First-principles data

one Cs atom on free-standing graphene with a divacancy whose 4 rim atoms each carry one H (where it lands) was studied in r2SCAN+rVV10 (remark: the spin state depends on the k-mesh), where its atomic moment of cesium by Hirshfeld analysis equals 0.01 μB and its total magnetic moment equals 0.95 μB.